Simulation summary

According to r²SCAN, a Si monovacancy (V$_{Si}$) in orthorhombic titanium disilicide (TiSi$_{2}$) (space group #63) (remark: this method missed its lab check on diffusion in compounds) has an E$_{f}$,eff (300 °C, stoichiometric composition) of 0.90 eV.